DFT results

Compound, Space group, measured, Method, Index of refraction calculated with HSE06, HSE06 birefringence
O3 Rb2 Ti1, Cmcm, -, "HSE06, on the structure from r²SCAN, of the electrons alone, at long wavelengths", 1.757, 0.134
Ca2 O7 V2, C2/m, -, "HSE06, on the structure from r²SCAN, of the electrons alone, at long wavelengths", 1.816, 0.061
β-Pb3(PO4)2, R-3m, Pb3(PO4)2 (C2/c): refractive index = 1.97, "HSE06, on the structure from r²SCAN+rVV10, of the electrons alone, at long wavelengths", 2.039, 0.023
Cd1 F6 Pb1, R3̄, -, "HSE06, on the structure from r²SCAN, of the electrons alone, at long wavelengths", 1.542, 0.028
Al1 Cu1 Te2, I4̄2d, refractive index = 3.3 (chalcopyrite), "HSE06, on the structure from r²SCAN+rVV10, of the electrons alone, at long wavelengths", 2.794, 0.002
Ruddlesden–Popper Nd₂Ti₂O₅S₂, -, -, "HSE06, on the structure from r²SCAN, of the electrons alone, at long wavelengths", 2.376, 0.001
As4 Cd1 Mg1 Si2, I4̄, -, "HSE06, on the structure from r²SCAN+rVV10, of the electrons alone, at long wavelengths", 3.072, 0.002
Mg1 O6 Si2 Zn1, R3̄, -, "HSE06, on the structure from r²SCAN+rVV10, of the electrons alone, at long wavelengths", 1.519, 0.003
Hf1 Na1 O3 Rb1, Cmcm, -, "HSE06, on the structure from r²SCAN, of the electrons alone, at long wavelengths", 1.681, 0.115
In1 O2 Rb1, R3̄m, -, "HSE06, on the structure from r²SCAN, of the electrons alone", 1.898, 0.123
Cs2 F7 Sb1, Fm3̄m, -, "HSE06, on the structure from r²SCAN, of the electrons alone, at long wavelengths", 1.484, 0.000
O3 Sb1 Tl1, Fd3̄m, -, "HSE06, on the structure from r²SCAN+rVV10, of the electrons alone, at long wavelengths", 2.332, 0.000
thorianite (ThO₂), -, refractive index = 2.1113 (at 589 nm), "HSE06, on the structure from r²SCAN, of the electrons alone, at long wavelengths", 2.065, 0.000